Computed values

When Al_Zr in zirconium orthosilicate [I41/amd, No. 141] (atoms exchanged with reservoirs of the pure elements) is calculated with r2SCAN with HSE06 band edges (remark: not checked against measurements), the formation energy with Fermi level in mid gap is 4.34 eV and the most stable charge with Fermi level in mid gap is -1 e.
We ran rev-vdW-DF2 with HSE06 band edges on Ru_Cd in hawleyite (cadmium sulphide) (atoms exchanged with reservoirs of the pure elements) (remark: not checked against measurements) and found that its formation energy with Fermi level in mid gap is 2.78 eV and its most stable charge with Fermi level in mid gap is 1 e.